Calculations on a-InGaZnO (In:Ga:Zn = 1:2:1) with one O atom replaced by F (O site, first coordination shell in the undefected structure: 2 Ga (1.84, 1.87 Å) + 1 Zn (2.33 Å)) with HSE06 (relaxed in HSE06) (remark: a learned potential made the glass; not checked against measurements; one site in one model) yield a reaction energy of filling the O vacancy (negative if favourable) (from ½F2, charge 0 when empty and +1 when filled, Fermi level at the conduction band minimum) of -4.48 eV and a reaction energy of filling the O vacancy (negative if favourable) (from ½F2, charge +2 when empty and +1 when filled, Fermi level at the conduction band minimum) of -4.67 eV.

With DD-PBE0, we obtain for Cl on O's site in amorphous InGaZnO4 (cooled at 270 K/ps) (at an O site originally bonded to Zn at 1.87 Å, Zn at 1.98 Å, In at 2.08 Å, In at 2.22 Å) (remark: a learned potential made the glass; not checked against measurements; one site in one model; includes a lasting rearrangement of the glass) a reaction energy of filling the O vacancy (negative if favourable) (from ½Cl2, charge 0 when empty and +1 when filled, Fermi level at the conduction band minimum) of -1.72 eV and a reaction energy of filling the O vacancy (negative if favourable) (from ½Cl2, charge +2 when empty and +1 when filled, Fermi level at the conduction band minimum) of -3.28 eV.

Calculations on fluorine substituting for oxygen in amorphous gallium zinc oxide with Ga:Zn = 1:5 (O site, original bond lengths 1.87 Å (Ga) and 2.02, 2.03, 2.12 Å (Zn)) with HSE06 (remark: a learned potential made the glass; not checked against measurements; one site in one model) yield a reaction energy of filling the O vacancy (negative if favourable) (from ½F2, charge 0 when empty and +1 when filled, Fermi level at the conduction band minimum) of -4.38 eV and a reaction energy of filling the O vacancy (negative if favourable) (from ½F2, charge +2 when empty and +1 when filled, Fermi level at the conduction band minimum) of -4.47 eV.

Calculations on nitrogen substituting for oxygen in amorphous indium zinc oxide with In:Zn = 1:5 (O site, originally CN = 4 with r(O–Zn) = 1.96, 1.99, 2.01, 2.09 Å) with r2SCAN (remark: a learned potential made the glass; not checked against measurements, and a related check on crystals missed; one site in one model) yield a reaction energy of filling the O vacancy (negative if favourable) (from ½N2, charge 0 when empty and -1 when filled, Fermi level at the conduction band minimum) of 0.58 eV and a reaction energy of filling the O vacancy (negative if favourable) (from ½N2, charge +2 when empty and -1 when filled, Fermi level at the conduction band minimum) of 1.50 eV.

With HISS, we obtain for nitrogen substituting for oxygen in amorphous indium zinc oxide with In:Zn = 1:2 (site-averaged) (remark: a learned potential made the glass; not checked against measurements, and a related check on crystals missed) a reaction energy of filling the O vacancy (negative if favourable) (from ½N2, charge 0 when empty and -1 when filled, Fermi level at the conduction band minimum) of 0.51 eV and a reaction energy of filling the O vacancy (negative if favourable) (from ½N2, charge +2 when empty and -1 when filled, Fermi level at the conduction band minimum) of 0.09 eV.

Calculations on a-InGaZnO (In:Ga:Zn = 1:1:2) with one O atom replaced by Cl (site-averaged) with DD-PBE0 (remark: a learned potential made the glass; not checked against measurements; the sites that gave a value needn't be typical) yield a reaction energy of filling the O vacancy (negative if favourable) (from ½Cl2, charge 0 when empty and +1 when filled, Fermi level at the conduction band minimum) of -1.17 eV.

With HSE06, we obtain for substitutional N at the O site in amorphous Ga2O3 (on a threefold-coordinated O site with Ga neighbors at 1.82, 1.84 and 1.89 Å in the pristine host) (remark: a learned potential made the glass; not checked against measurements, and a related check on crystals missed; one site in one model) a reaction energy of filling the O vacancy (negative if favourable) (from ½N2, charge 0 when empty and -1 when filled, Fermi level at the conduction band minimum) of -0.84 eV and a reaction energy of filling the O vacancy (negative if favourable) (from ½N2, charge +2 when empty and -1 when filled, Fermi level at the conduction band minimum) of -2.13 eV.

With HISS, we obtain for fluorine substituting for oxygen in amorphous indium gallium oxide with In:Ga = 1:1 (at an O position whose bonds measured 1.98 and 2.04 Å to Ga and 2.16 and 2.54 Å to In before the defect was created) (remark: a learned potential made the glass; not checked against measurements; one site in one model) a reaction energy of filling the O vacancy (negative if favourable) (from ½F2, charge 0 when empty and +1 when filled, Fermi level at the conduction band minimum) of -5.25 eV and a reaction energy of filling the O vacancy (negative if favourable) (from ½F2, charge +2 when empty and +1 when filled, Fermi level at the conduction band minimum) of -5.83 eV.